Formula & Symmetry & Case & Method & Remark & Result & measured \\
\hline
lithium chloride & Immm & Cd substitutional on Li (CdLi), doped at 1 in 27, biaxially strained by +1.5% in the (110) plane & PBE0+D4 & - & calculated largest energy gap near the Fermi level 4.490 eV; calculated HOMO-LUMO gap 1.859 eV; net μ_spin per cell 1 μ_B; maximum local spin moment 0.334 μ_B & undoped LiCl (phase not stated): band gap 9.4 eV (minimum gap) \\
titanium mononitride & - & W substitutional on Ti (WTi), substituted fraction x = 1/16 & DFT (PBE) & - & lattice parameter a 4.253 Å; mean distance between the dopant and its 6 nearest neighbours 2.152 Å; relative change in volume per atom 0.395 % & - \\
InGaSb2 & P3m1 & - & DFT (PBE) & doubtful & C44 18.61 GPa; Poisson's ratio (Hill) 0.261; Vickers hardness H_V from an empirical formula 3.402 GPa; aggregate compressional wave velocity V_P 3.608 km/s; speed of sound (shear waves, polycrystal) 2.053 km/s; θ_D from elastic constants 211.3 K & - \\
Y3Sc4InN8 & Pmmm & neutral vacancy on the Y sublattice (VY) (site 2 of 3), 32 atoms/cell & DFT (PBE) & doubtful: the moment doesn't fit the electron count, so bands are partly filled on this k-mesh & net μ_spin per cell 0.564 μ_B; maximum local spin moment 0.113 μ_B & - \\
ZrTi2N2O & I4mm & (110) facet, 10.9 Å slab & DFT (PBE) & doubtful: it includes the strain energy of another functional's geometry & surface energy σ 0.98 J m-2 & - \\
AgHF2 & R-3m & - & DFT (LDA) & doubtful: it includes the strain energy of another functional's geometry & formation energy per atom -1.36 eV/atom & - \\
LiHgP & R3m & (111) biaxial strain, ε_∥ = +3% & DFT (PBE) & - & lattice parameter a 4.486 Å; c lattice constant 10.49 Å & - \\
InGaSe2 & Cm & sheet, 1 layer & PBE+D3(BJ) & - & average electron effective mass 0.17 m₀ & - \\